First-principles data

N on O's site near the interface of amorphous Al2O3 on β-Ga2O3(-201), 3.3 Å into the β-Ga2O3 from interface 1 by DFT-r2SCAN (remark: one site in one model; a metastable level in HSE06; the same calculation in HSE06 missed its lab check) → transition level above valence band of β-Ga2O3 (+2/+1) 1.31 eV, transition level above valence band of β-Ga2O3 (+1/0) 0.18 eV
β-silicon nitride in P63/m, no. 176, N vacancy defect complexed with a Hf-on-Si substitution, N site with 3 Si ligands, mean bond length 1.73 Å, net spin moment 1 μB when the charge is 0 and 0 μB when it is -1 by HSE06 + one-dimensional multiphonon theory (remark: other routes probably dominate; such values missed their lab check badly, and real capture can be far faster) → direct multiphonon capture cross-section at 300 K (electron capture at charge 0) 3.2e-23 cm², direct multiphonon capture cross-section at 150 K (electron capture at charge 0) 1.1e-23 cm², direct multiphonon capture cross-section at 450 K (electron capture at charge 0) 1.6e-22 cm², direct multiphonon capture coefficient at 300 K (electron capture at charge 0) 4.4e-16 cm³/s, activation energy of the capture cross-section near 300 K (electron capture at charge 0) 0.08 eV, direct multiphonon capture cross-section at 300 K (hole capture at charge -1) 8.3e-24 cm²
single Bi adatom at an A step (with a square microfacet) of Cu(111) by transition-state theory on RPBE with r²SCAN+rVV10's prefactor (remark: the same calculation in r2SCAN+rVV10 missed its lab check on barriers) → rate per path of hopping along the step's foot (25 °C) 1.3e+08 s⁻¹, rate per path of hopping along the step's foot (100 °C) 8.8e+08 s⁻¹, rate per path of hopping along the step's foot (250 °C) 7.6e+09 s⁻¹, rate per path of hopping along the step's foot (400 °C) 2.5e+10 s⁻¹
amorphous indium zinc oxide with an atomic In:Zn ratio of 1:3, O atom (bonded to 4 Zn; 3.76 Å from the defect) at an O vacancy holding one H (charge -1; as H on metal; the missing O was bonded to 1 In and 3 Zn; nearest metals In at 1.7 Å, Zn at 1.9 Å, Zn at 2.0 Å, Zn at 2.2 Å and Zn at 3.1 Å) by HSE06 on r²SCAN geometries (remark: such values missed their lab check; a learned potential made the glass; it may ionize in a larger cell; metals trap two of the electrons, and in HSE06 such forms are almost never as stable as charge +1) → quadrupole coupling C_Q of ¹⁷O 3.91 MHz
gaseous SeH(CF3), name: hydrido(trifluoromethyl)selenium by binary-encounter-Bethe (BEB) theory on G0W0 levels//ωB97X-D3(BJ) (remark: this method missed its lab check) → peak total electron-impact ionization cross section 9.00 Å²
short-circuited TiN(111)/wz-Al0.86B0.14N(0001)/TiN(111) heterostructure with each electrode terminated by its N plane, 8-cation-plane film, zigzag-chain ordered alloy, rock-salt TiN electrodes strained in-plane to match the film, single domain, plane 1 at the interface that P points away from by r²SCAN+rVV10 (remark: not checked against measurements; an electrode reconstructed; an interface reacted) → density of states at the Fermi level in cation plane 1 0.0011 per eV per cation, density of states at the Fermi level in cation plane 2 0.00011 per eV per cation, density of states at the Fermi level in cation plane 3 1.3e-05 per eV per cation, density of states at the Fermi level in cation plane 4 3e-06 per eV per cation, density of states at the Fermi level in cation plane 5 1.2e-05 per eV per cation, density of states at the Fermi level in cation plane 6 9.4e-05 per eV per cation
polar orthorhombic hafnium oxide in Pca21, no. 29, La-on-Hf substitution complexed with a C-on-O substitution, charge 0, spin 1/2, on the O site with 4 Hf at a mean 2.18 Å, about C1 symmetry, nucleus: C with 1 O at 1.41 Å, 3 Hf at 2.14 to 2.57 Å and 1 La at 2.58 Å, part of the defect and with the most spin by DD-PBE0 on HSE06 geometries (remark: the electron may be partly the host's own) → isotropic ¹³C hyperfine coupling a 36.2 MHz, axial ¹³C hyperfine coupling b (A∥ = a + 2b) 56.1 MHz, net spin on the atom (in its Voronoi cell) 0.595 electrons
niobium nitride in P-6m2, no. 187, Be-on-Nb substitution, chemical-potential range limited by precipitation of the pure elements or by vacancies forming spontaneously, without other compounds as competing phases by optB86b-vdW on r²SCAN geometries (remark: not checked against measurements) → solution energy (Nb-rich, Be from bulk Be) 3.41 eV, solution energy (N-rich, Be from bulk Be) 0.74 eV
wurtzite GaN co-doped with Ca (4.17% of cation sites) and Ge (4.17% of cation sites), zero stress, single Ga44Ca2Ge2N48 SQS, lowest-energy unconstrained switching path found, 48 f.u. reversed by DFT-PBEsol (remark: not checked against measurements) → switching barrier 104.3 meV per formula unit
intermediate complex in the ligand exchange TaHI4 + AlH3 → TaH2I3 + AlH2I in the gas phase, singlet spin state, old bonds retained alongside the new by PW6B95-D3(BJ)//ωB97X-D3(BJ) (remark: not checked against measurements) → enthalpy at 298 K relative to the separated reactants -133.2 kJ/mol
saddle point for O diffusing into stepped Ru(10-15), 4.9 at./nm² of adsorbed O (5 per simulation cell), path linking the weakest-bound atom's most stable surface and subsurface (to 2.15 Å depth) sites, others as surface spectators by rev-vdW-DF2 → largest displacement of a host atom (in the cell, from all its O atoms together) 1.07 Å, strain energy of the host lattice (in the cell, from all its O atoms together) 2.72 eV
Si(100)-2×1 slab with the dangling bond of every dimer atom saturated by one H, reaction Si-H* + PO(OMe)3 → Si-PO(OMe)2* + MeOH (ligand exchange on a hydrogen-ended surface), 1.18 nm² supercell by RPBE//r²SCAN+rVV10 (remark: not checked against measurements) → adsorption energy before reaction (negative if bound) 0.43 eV, reaction energy (from the separated reactants to the separated products) 0.66 eV, reaction energy (from the separated reactants to the adsorbed products, before desorption) 0.90 eV, desorption energy of the gaseous product -0.24 eV